First-principles data

crystal	case	theory	remark	result
a-SiO2 (4.1 OH/nm²)	MoO2Cl2 adsorbed on a full inhibitor layer of 1,3-dimethylimidazol-2-ylidene (bound by IMe + H* → C5H9N2*; 0.7 per nm²), 10 Pa gas pressure, 1.45 nm² cell	transition-state theory on r2SCAN+rVV10	not checked against measurements; one patch of a glass that a learned potential made; the slab has a lower form; with estimated vibrations	log₁₀ of the equilibrium fractional surface coverage of the undissociated molecule at 400 °C, reactions excluded -2.3
clean (110) facet of W	tetrakis(dimethylamido)hafnium adsorbed on a full inhibitor layer of (dimethylamino)trimethylsilane (bound by SiMe3(NMe2) → SiC5H14N* + ½ H2; 2.0 per nm²), 10 Pa gas pressure, 1.48 nm² cell	transition-state theory on rev-vdW-DF2//r2SCAN+rVV10	not checked against measurements; with estimated vibrations	log₁₀ of the equilibrium fractional surface coverage of the undissociated molecule at 250 °C, reactions excluded -10.6
a-Al2O3 (7.2 OH/nm²)	bis(ethylcyclopentadienyl)ruthenium adsorbed on a full inhibitor layer of (dimethylamino)trimethylsilane (bound by SiMe3(NMe2) + H* → SiC3H9* + C2H7N; 2.7 per nm²), 10 Pa gas pressure, 1.11 nm² cell	transition-state theory on HSE06-D3(BJ)//r2SCAN+rVV10	not checked against measurements; one patch of a glass that a learned potential made; the slab has a lower form; with estimated vibrations	log₁₀ of the equilibrium fractional surface coverage of the undissociated molecule at 250 °C, reactions excluded -7.0
a-Si3N4 with 4.3 NH2/nm² and 4.3 NH/nm²	RuO4 adsorbed on a full inhibitor layer of butanoic acid (bound by nPrCOOH + NH2* → C4H7O2* + NH3; 4.3 per nm²), less one molecule per cell,, 10 Pa gas pressure, 1.16 nm² cell	transition-state theory on HSE06-D3(BJ)//r2SCAN+rVV10	not checked against measurements; its electronic state is in doubt; one patch of a glass that a learned potential made; the slab has a lower form; with estimated vibrations	log₁₀ of the equilibrium fractional surface coverage of the undissociated molecule at 250 °C, reactions excluded -8.5